Calculated properties

According to LAK on r²SCAN geometries, a Zn atom (bonded to 4 O; 3.71 Å from the defect) at interstitial H (charge -1; as a hydroxyl; nearest metals Zn at 2.1 Å, Ga at 2.4 Å, In at 2.5 Å, Zn at 2.6 Å and Zn at 2.7 Å) in amorphous InGaZnO4 (remark: such values missed their lab check; a learned potential made the glass; metals trap two of the electrons, and in HSE06 such forms are almost never as stable as charge +1; includes a lasting rearrangement of the glass) has a quadrupole coupling C_Q of ⁶⁷Zn of 33.7 MHz.